* amorphous In-Zn mixed oxide with a molar In-to-Zn ratio of 1:2, O atom (of a hydroxyl; neighbours Zn at 1.99 Å (which has 4 O), Zn at 2.00 Å (4 O), Zn at 2.15 Å (4 O); H at 0.987 Å; 0.99 Å from the defect) at interstitial H (charge +1; as a hydroxyl; nearest metals Zn at 2.3 Å, Zn at 2.5 Å, Zn at 2.5 Å, In at 2.6 Å and Zn at 2.7 Å): r2SCAN (remark: such values missed their lab check; a learned potential made the glass; the sign means little, as η is near 1) ¹⁷O quadrupolar coupling constant C_Q 4.46 MHz, asymmetry parameter of the nuclear quadrupole interaction 1
* amorphous In-Ga oxide (In:Ga = 1:2), O atom (bonded to 3 In and 1 Ga; 2.67 Å from the defect) at interstitial H (charge -1; as H on metal; nearest metals Ga at 1.7 Å, In at 1.9 Å, Ga at 3.1 Å, Ga at 3.2 Å and In at 3.2 Å): LAK on r²SCAN geometries (remark: such values missed their lab check; a learned potential made the glass; usually not the lowest form at this charge; includes a lasting rearrangement of the glass) ¹⁷O quadrupolar coupling constant C_Q -1.43 MHz
* non-crystalline In–Ga–Zn oxide with [In]:[Ga]:[Zn] = 3:1:2, O atom (bonded to 1 In, 1 Ga and 2 Zn; 3.20 Å from the defect) at an O vacancy (charge +2; the missing O was bonded to 2 In, 1 Ga and 1 Zn; nearest metals In at 2.0 Å, Ga at 2.1 Å, In at 2.6 Å, Zn at 2.8 Å and Zn at 3.2 Å): HSE06 on r²SCAN geometries (remark: such values missed their lab check; a learned potential made the glass; includes a lasting rearrangement of the glass; the sign means little, as η is near 1) ¹⁷O quadrupolar coupling constant C_Q -1.83 MHz
* amorphous Ga-Zn mixed oxide with a molar Ga-to-Zn ratio of 1:1, O atom (bonded to 1 Ga and 2 Zn; 3.36 Å from the defect) at interstitial H (charge +1; as a hydroxyl; nearest metals Ga at 2.4 Å, Zn at 2.6 Å, Ga at 3.2 Å, Zn at 3.4 Å and Zn at 3.6 Å): r2SCAN (remark: such values missed their lab check; a learned potential made the glass; includes a lasting rearrangement of the glass) ¹⁷O quadrupolar coupling constant C_Q 4.39 MHz, asymmetry parameter of the nuclear quadrupole interaction 0.72
* amorphous Ga-Zn mixed oxide with a molar Ga-to-Zn ratio of 5:1, O atom (bonded to 2 Ga and 1 Zn; 3.95 Å from the defect) at interstitial H (charge -1; as H on metal; nearest metals Ga at 1.6 Å, Ga at 2.7 Å, Ga at 3.2 Å, Ga at 3.2 Å and Zn at 3.4 Å): LAK on r²SCAN geometries (remark: such values missed their lab check; a learned potential made the glass; usually not the lowest form at this charge; includes a lasting rearrangement of the glass) ¹⁷O quadrupolar coupling constant C_Q 5.22 MHz
* non-crystalline In–Ga–Zn oxide with [In]:[Ga]:[Zn] = 4:1:1, O atom (bonded to 3 In at 2.03 to 2.14 Å), undefected host, quenched structure no. 5: LAK on r²SCAN geometries (remark: such values missed their lab check; a learned potential made the glass) ¹⁷O quadrupolar coupling constant C_Q 4.64 MHz
* non-crystalline In–Ga–Zn oxide with [In]:[Ga]:[Zn] = 3:1:1, O atom (bonded to 1 In and 2 Ga; 3.29 Å from the defect) at an O vacancy holding two H (charge 0; as two H on metals; the missing O was bonded to 2 In and 1 Ga; nearest metals In at 1.8 Å, Ga at 2.0 Å, In at 2.9 Å, Zn at 3.1 Å and In at 3.3 Å): r2SCAN (remark: such values missed their lab check; a learned potential made the glass; includes a lasting rearrangement of the glass) ¹⁷O quadrupolar coupling constant C_Q 4.81 MHz, asymmetry parameter of the nuclear quadrupole interaction 0.26
* amorphous In-Ga-Zn oxide (In:Ga:Zn = 1:1:2), O atom (bonded to 3 In and 1 Zn; 2.99 Å from the defect) at interstitial H (charge -1; as H on metal; nearest metals Zn at 1.7 Å, Zn at 1.8 Å, Zn at 2.8 Å, Zn at 3.0 Å and In at 3.0 Å): r2SCAN (remark: such values missed their lab check; a learned potential made the glass; usually not the lowest form at this charge) ¹⁷O quadrupolar coupling constant C_Q 2.03 MHz, asymmetry parameter of the nuclear quadrupole interaction 0.24
* non-crystalline In–Ga–Zn oxide with [In]:[Ga]:[Zn] = 3:2:1, O atom (bonded to 1 In, 1 Ga and 1 Zn; 3.57 Å from the defect) at interstitial H (charge +1; as a hydroxyl; nearest metals In at 2.5 Å, Zn at 2.5 Å, Zn at 2.8 Å, In at 2.9 Å and In at 3.0 Å): r2SCAN (remark: such values missed their lab check; a learned potential made the glass) ¹⁷O quadrupolar coupling constant C_Q 5.76 MHz, asymmetry parameter of the nuclear quadrupole interaction 0.12
* non-crystalline In–Ga–Zn oxide with [In]:[Ga]:[Zn] = 1:3:2, O atom (bonded to 2 In and 1 Ga; 3.83 Å from the defect) at interstitial H (charge +1; as a hydroxyl; nearest metals Ga at 2.4 Å, Zn at 2.6 Å, In at 3.0 Å, Ga at 3.1 Å and Zn at 3.3 Å): HSE06 on r²SCAN geometries (remark: such values missed their lab check; a learned potential made the glass) ¹⁷O quadrupolar coupling constant C_Q 5.90 MHz
* non-crystalline In–Ga–Zn oxide with [In]:[Ga]:[Zn] = 2:1:1, O atom (of a hydroxyl; neighbours Zn at 2.02 Å (which has 5 O), In at 2.19 Å (6 O), In at 2.56 Å (5 O); H at 0.981 Å; 0.98 Å from the defect) at two interstitial H from a split H2 (charge 0; as one H on metal and a hydroxyl; the metals nearest to either H are In at 1.7 Å, Zn at 2.5 Å, Ga at 2.6 Å, In at 2.6 Å and Ga at 3.0 Å): LAK on r²SCAN geometries (remark: such values missed their lab check; a learned potential made the glass; the structure isn't a minimum in HSE06; the sign means little, as η is near 1) ¹⁷O quadrupolar coupling constant C_Q -5.47 MHz, asymmetry parameter of the nuclear quadrupole interaction 0.99
* amorphous Ga-Zn mixed oxide with a molar Ga-to-Zn ratio of 2:1, O atom (bonded to 2 Ga and 1 Zn; 3.64 Å from the defect) at an O vacancy holding two H (charge 0; as two H on metals; the missing O was bonded to 2 Ga and 1 Zn; nearest metals Ga at 1.7 Å, Zn at 1.8 Å, Ga at 2.1 Å, Ga at 3.0 Å and Ga at 3.3 Å): LAK on r²SCAN geometries (remark: such values missed their lab check; a learned potential made the glass) ¹⁷O quadrupolar coupling constant C_Q 4.70 MHz